{"compound": "Be3Zn2S5", "space_group": "R3m, No. 160", "method": "MACE-MPA-0+D3(BJ) (machine-learned potential)", "E_form [eV per atom]": -0.98}
{"compound": "Ba2PdLi", "space_group": "R3m", "method": "DFT (PBEsol)", "E_form [eV per atom]": -0.28}
{"compound": "L12 TiNi3", "space_group": "Pm-3m", "method": "TM", "E_form [eV per atom]": -0.45, "experiment": "TiNi3 (P63/mmc): formation enthalpy = -140.3 kJ/mol"}
{"compound": "GaIn3P3Sb", "space_group": "Cm, No. 8", "method": "MS-B86bl", "E_form [eV per atom]": -0.12}
{"compound": "NbTa2Ge2Si4", "space_group": "C222, No. 21", "method": "MACE-MPA-0 (machine-learned potential)", "E_form [eV per atom]": -0.42}
{"compound": "2H-tungsten ditelluride", "method": "r2SCAN+rVV10", "E_form [eV per atom]": -0.08, "experiment": "WTe2 (Pmn21): formation enthalpy = -38 kJ/mol (single crystal, 298.15 K, fluorine combustion calorimetry)"}
{"compound": "MoSi2C3", "space_group": "P3m1, No. 156", "method": "PET-OMat-S (machine-learned potential)", "E_form [eV per atom]": 0.10}
{"compound": "Hf4Ir4Bi3Sb", "space_group": "P-43m, No. 215", "method": "r2SCAN+rVV10", "E_form [eV per atom]": -0.80}